First-principles data

DFT (r2SCAN) gives KNi₂SbTe₂ (P6₃/mmc) a rigidity modulus of 31 GPa and a modulus of elasticity of 78 GPa. DFT (r2SCAN) predicts that MoNiP (P6̄2m) has a rigidity modulus of 100.8 GPa and a modulus of elasticity of 267 GPa. DFT (PBE) predicts that L12 TmIn₃ has a rigidity modulus of 21.9 GPa and a modulus of elasticity of 58 GPa. r2SCAN+rVV10 gives Sr₄Ti₃O₁₀ (I4/mmm) a rigidity modulus of 102 GPa and a modulus of elasticity of 253 GPa. r2SCAN+rVV10 gives Ba₃HgSn₂ (Pmn2₁) a rigidity modulus of 13 GPa and a modulus of elasticity of 33 GPa. DFT (r2SCAN) gives ZrTa₃O₆ (R3̄) a rigidity modulus of 68 GPa and a modulus of elasticity of 178 GPa. DFT (r2SCAN) predicts that RuRhSi (Pnma) has a rigidity modulus of 100 GPa and a modulus of elasticity of 265 GPa. r2SCAN+U predicts that Ba₂VSi₂O₈ (P4bm) has a rigidity modulus of 44 GPa and a modulus of elasticity of 114 GPa.